DFT results

We ran r2SCAN+rVV10 on cubic Ga32As31 [No. 215] and found that its formation energy from the elements is -0.4 eV atom⁻¹.
When monoclinic tungsten silicide [No. 15] is calculated with r2SCAN, the formation energy from the elements is -0.3 eV atom⁻¹. Measurements on WSi2 (I4/mmm) find a formation enthalpy of -91.8 kJ/mol.
When Mo17O24 [R-3] is calculated with r2SCAN+U, the formation energy from the elements is -1.7 eV atom⁻¹.
We ran r2SCAN+U on orthorhombic Co8OsO4(SO4)7 [No. 35] and found that its formation energy from the elements is -1.5 eV atom⁻¹.
When triclinic MgRu3Os3Al2Si7 [No. 2] is calculated with r2SCAN+rVV10, the formation energy from the elements is -0.6 eV atom⁻¹.
When tetragonal Ti3Au2Al4 [No. 139] is calculated with r2SCAN, the formation energy from the elements is -0.4 eV atom⁻¹.
When trigonal Tl2YSb4O12Cl [No. 163] is calculated with r2SCAN+rVV10, the formation energy from the elements is -1.8 eV atom⁻¹.
When tetragonal CaCo3As8O16 [No. 118] is calculated with r2SCAN+U, the formation energy from the elements is -1.5 eV atom⁻¹.
We ran r2SCAN on tetragonal W2Si3 [No. 139] and found that its formation energy from the elements is -0.1 eV atom⁻¹.
We ran HSEsol on tetragonal Ti2GeO6 [No. 141] and found that its formation energy from the elements is -2.8 eV atom⁻¹.
When trigonal Dy3CdO2(BH4)2Br4F [No. 143] is calculated with r2SCAN, the formation energy from the elements is -1.5 eV atom⁻¹.
We ran HSEsol on hexagonal Tl2GeO3 [No. 194] and found that its formation energy from the elements is -1.2 eV atom⁻¹.
When orthorhombic Na2SiTeSe2 [No. 36] is calculated with r2SCAN, the formation energy from the elements is -0.8 eV atom⁻¹.
When YBe2B13 [C2/m] is calculated with r2SCAN+rVV10, the formation energy from the elements is -0.2 eV atom⁻¹.
We ran r2SCAN on trigonal Li2Sc2ThZr4N8 [No. 164] and found that its formation energy from the elements is -1.7 eV atom⁻¹.
When cubic Ni7Ga [No. 225] is calculated with r2SCAN, the formation energy from the elements is -0.1 eV atom⁻¹.